compound & system & method & remark & result \\
\hline
TiN (100), bare & reaction [C4H7O]* + Mo(CO)6 → [C4H7O]Mo(CO)5* + CO at a full inhibitor layer of butanal (bound by butanal → C4H7O* + ½ H2; 5.6 per nm²), 1.78 nm² supercell & r2SCAN+rVV10 & an unconfirmed saddle & d$_{TS}$(Mo–O), reacting atoms 2.87 angstrom; d$_{TS}$(Mo–C), reacting atoms 3.21 angstrom \\
(OH + H)/Si(100)-(2×1) (1 OH and 1 H per dimer, all OH on the same side of the row) & bis(cyclopentadienyl)ruthenium adsorbed, 1.18 nm² supercell & transition-state theory on rev-vdW-DF2//r2SCAN+rVV10 & not checked against measurements & Arrhenius activation energy of molecular desorption at 250 °C 0.66 eV; base-10 logarithm of the rate constant for desorption of the intact molecule in s⁻¹ at 150 °C 8.7; base-10 logarithm of the rate constant for desorption of the intact molecule in s⁻¹ at 250 °C 10.2; base-10 logarithm of the rate constant for desorption of the intact molecule in s⁻¹ at 350 °C 11.2; base-10 logarithm of the rate constant for desorption of the intact molecule in s⁻¹ at 450 °C 11.9 \\
amorphous WO3 with 4.1 OH per nm² (a model of tungsten's native oxide) & reaction C5H13O2Si* + H2O → C5H14O3Si + H* at a full inhibitor layer of trimethoxy(propyl)silane (bound by Si(nPr)(OMe)3 + H* → SiC5H13O2* + CH4O; 2.0 per nm²), 1.46 nm² cell & r2SCAN+rVV10 & one patch of a glass that a learned potential made & q$_{Bader}$ of the reacting Si atom at the transition state 3.23 e; q$_{Bader}$ of the reacting H atom at the transition state 0.66 e \\
amorphous HfO$_2$ with 6.7 OH per 100 Å² of surface & reaction O-[C6H12BO2]* + HfCl4 → O-HfCl3* + [C6H12BO2]Cl at a full inhibitor layer of pinacolborane (bound by HBpin + H* → BC6H12O2* + H2; 3.3 per nm²), less one molecule per cell,, at a gas pressure of 10 Pa, in a 1.19 nm² simulation cell & transition-state theory on optB88-vdW//r2SCAN+rVV10 & not checked against measurements; one patch of a glass that a learned potential made; with estimated vibrations & log k (base 10, k in s⁻¹) for the surface reaction from the adsorbed state at 250 °C 1.1 \\